{"compound": "WNbVC3", "space_group": "I4mm", "method": "r²SCAN", "DOS within ~0.2 eV of E_F [states/eV per atom]": 0.457}
{"compound": "Cu2TiSi", "space_group": "P4/mmm", "method": "r2SCAN+rVV10", "DOS within ~0.2 eV of E_F [states/eV per atom]": 0.570, "⟨v_F⟩ [10⁵ m/s]": 3.831}
{"compound": "AlAuHf", "space_group": "P63/mmc", "system": "lattice fixed to that of NbAuAl", "method": "LDA", "DOS within ~0.2 eV of E_F [states/eV per atom]": 0.736}
{"compound": "Mo2CSi", "space_group": "Pmm2", "method": "HSE", "DOS within ~0.2 eV of E_F [states/eV per atom]": 0.354, "⟨v_F⟩ [10⁵ m/s]": 4.862, "Hill-averaged shear modulus G_H [GPa]": 107.5, "Young's modulus E in the Hill approximation [GPa]": 283.5, "Poisson's ratio (Voigt–Reuss–Hill average)": 0.318, "polycrystalline longitudinal sound velocity [km s⁻¹]": 7.261}
{"compound": "Pd2LaMgLi", "space_group": "I-4m2", "method": "GGA-PBEsol", "DOS within ~0.2 eV of E_F [states/eV per atom]": 0.483, "Hill-averaged shear modulus G_H [GPa]": 20.06, "Young's modulus E in the Hill approximation [GPa]": 54.78, "elastic modulus C11 [GPa]": 90.45, "elastic modulus C12 [GPa]": 54.24, "elastic modulus C13 [GPa]": 54.21}
{"compound": "A15 V3Au", "space_group": "Pm-3n", "system": "on the lattice of V3Ga", "method": "GGA-PBEsol", "DOS within ~0.2 eV of E_F [states/eV per atom]": 1.675, "largest local spin magnetic moment μ_spin [Bohr magnetons]": 0.000}
{"compound": "Ag2LaSrSi2", "space_group": "P-3m1", "method": "HISS+SOC", "DOS within ~0.2 eV of E_F [states/eV per atom]": 0.316}
{"compound": "Hf5In", "space_group": "P4/mmm", "method": "HSE", "DOS within ~0.2 eV of E_F [states/eV per atom]": 0.767}